At the r2SCAN level, Pt-for-Mo substitution in amorphous Mo2C (mean value over the sites sampled) (remark: not checked against measurements; a learned potential made the glass; some hops differ from the host atom's; sites were chosen for an easy hop of the host's atom) shows an energy gained on bringing a Mo vacancy from far away to a neighbouring site of 0.48 eV and a Q − Q_self for the vacancy hop, with Mo as the self-diffusing atom (barrier difference less binding) of -0.64 eV.